Calculated properties

KAuS₅ (potassium gold sulfide) (Ibam), (010) face, outermost layer half a layer of K, subsurface AuS₂; r²SCAN; energy of filled surface states above the top of the valence band: 0.18 eV; direction-averaged surface stress (tensile positive): -0.1 N/m
Mg₃MoN₄ (magnesium molybdenum nitride) (Pmn2₁), (010) face, outermost layer Mg₂N₂, subsurface MgMoN; r²SCAN; energy of filled surface states above the top of the valence band: 0.35 eV; direction-averaged surface stress (tensile positive): -0.8 N/m
(010) thortveitite-type Y₂Si₂O₇ surface, outermost layer Y, subsurface 2 O; r²SCAN; energy of filled surface states above the top of the valence band: 0.32 eV; energy of the lowest unoccupied surface state below the CBM: 0.78 eV; direction-averaged surface stress (tensile positive): 0.7 N/m
(101) Ga₂GeS surface (I4̄2d), outermost layer half a layer of Ga, subsurface S, Ga and Ge; r²SCAN; energy of filled surface states above the top of the valence band: 0.33 eV; energy of the lowest unoccupied surface state below the CBM: 0.15 eV; direction-averaged surface stress (tensile positive): 1.6 N/m
(112̄0) Ca₂YSbO₆ surface (R3̄), outermost layer O, subsurface O and O; r²SCAN; energy of filled surface states above the top of the valence band: 0.46 eV; energy of the lowest unoccupied surface state below the CBM: 1.24 eV; direction-averaged surface stress (tensile positive): 1.5 N/m
Cs₂TlBr₅ (cesium thallium bromide) (Pnma), (101) face, outermost layer 2 Br, subsurface Cs, TlBr (out of CsTlBr), Cs (out of CsTlBr), Br and 2 Br; r2SCAN+rVV10; energy of filled surface states above the top of the valence band: 0.68 eV; energy of the lowest unoccupied surface state below the CBM: 0.16 eV; direction-averaged surface stress (tensile positive): 0.0 N/m
LaMoO4 (Cmcm), (100) surface, ending in half a plane of LaMoO4 over LaMoO4; r2SCAN+U; energy of filled surface states above the top of the valence band: 0.48 eV; direction-averaged surface stress (tensile positive): 1.4 N/m
(111̄) K₆Si₂OS₆ surface (P2₁/c), outermost layer half a layer of K, subsurface K, half a layer of K and S; r2SCAN+rVV10; energy of filled surface states above the top of the valence band: 0.19 eV; energy of the lowest unoccupied surface state below the CBM: 0.75 eV; direction-averaged surface stress (tensile positive): 0.2 N/m